DFT results

With PET-OMat-S (machine-learned potential), we obtain for NiAuSn8 [#21] ((001) in-plane biaxial strain of -2%) an atomic volume of 24 Å3/atom.

With PET-MAD-S 1.6 (machine-learned potential), we obtain for Al8Pb [#139] (same cell size and shape as Al8Ge) an elastic constant C44 of 45.76 GPa, a ν_VRH of 0.362, a longitudinal wave velocity of the polycrystalline aggregate of 5.893 km/s, a transverse wave speed c_T in a polycrystalline solid of 2.744 km/s and an elastic Debye temperature θ_D of 363.9 K.

Calculations on Mn5Pt [#12] with PBEsol (remark: doubtful) yield a ΔE_f of -0.1 eV atom⁻¹.

With PBEsol, we obtain for Ti2TaAl [#123] (remark: without LO-TO splitting) a highest phonon wavenumber at q = 0 (without LO–TO splitting) of 300 1/cm.

Calculations on Rb2AgRuF6 [#225] with PBEsol yield a mean density of states in a window of roughly ±0.2 eV centred on E_F of 0.830 states/eV per atom, a degree of spin polarisation around E_F of -99.98 % and a largest atomic spin magnetic moment of 0.614 μ_B.

Calculations on Ni3Pt5Si4 [#121] (I-42m-type order, 58% pairs of dissimilar atoms) with r2SCAN yield a ΔE_f of -0.6 eV atom⁻¹.

Calculations on C8H12S4 [#2] with DD-RSH-CAM yield a calculated minimum vertical band gap of 4.492 eV.

With r²SCAN+D4, we obtain for Mg4ZnSeTe4 [#8] ((001) in-plane biaxial strain of +0.75%) a calculated minimum vertical band gap of 2.568 eV.